Relaxed structures from a DFT study of an adlayer of atomic H on Al/Ru-terminated RuAl(110)

They can include metastable forms and reference structures, such as a clean host or a free molecule. Learned potentials proposed many of the starting structures, and made any amorphous part.

A slab (32 Al and 32 Ru atoms), relaxed in rev-vdW-DF2 with the first 32 atoms held:
64
Lattice="10.3674 0 0 -3.4558 9.7744 0 0 0 20" pbc="T T F"
Ru 0.864 1.222 6
Al 3.456 1.222 6
Ru 6.048 1.222 6
Al 8.639 1.222 6
Al 0 3.665 6
Ru 2.592 3.665 6
Al 5.184 3.665 6
Ru 7.776 3.665 6
Ru -0.864 6.109 6
Al 1.728 6.109 6
Ru 4.32 6.109 6
Al 6.912 6.109 6
Al -1.728 8.553 6
Ru 0.864 8.553 6
Al 3.456 8.553 6
Ru 6.048 8.553 6
Al 0 0 8.116
Ru 2.592 0 8.116
Al 5.184 0 8.116
Ru 7.776 0 8.116
Ru -0.864 2.444 8.116
Al 1.728 2.444 8.116
Ru 4.32 2.444 8.116
Al 6.912 2.444 8.116
Al -1.728 4.887 8.116
Ru 0.864 4.887 8.116
Al 3.456 4.887 8.116
Ru 6.048 4.887 8.116
Ru -2.592 7.331 8.116
Al 0 7.331 8.116
Ru 2.592 7.331 8.116
Al 5.184 7.331 8.116
Ru 0.864 1.222 10.209
Al 3.456 1.222 10.214
Ru 6.048 1.222 10.209
Al 8.639 1.222 10.212
Al 0 3.666 10.212
Ru 2.591 3.666 10.21
Al 5.183 3.666 10.213
Ru 7.776 3.665 10.209
Ru -0.864 6.109 10.209
Al 1.728 6.109 10.214
Ru 4.32 6.109 10.21
Al 6.911 6.109 10.214
Al -1.728 8.553 10.212
Ru 0.864 8.553 10.209
Al 3.455 8.552 10.212
Ru 6.047 8.553 10.209
Al 5.181 0.004 12.335
Al 10.365 0.001 12.334
Ru -0.862 2.445 12.303
Al 1.731 2.439 12.335
Ru 4.321 2.447 12.305
Al 6.913 2.443 12.335
Ru 0.861 4.882 12.305
Al 3.451 4.89 12.336
Ru 6.045 4.885 12.305
Al 8.635 4.889 12.335
Ru -2.587 7.334 12.304
Al 0.006 7.327 12.335
Ru 2.596 7.336 12.305
Al 5.189 7.33 12.335
Ru -0.865 9.77 12.304
Ru 4.319 9.773 12.303
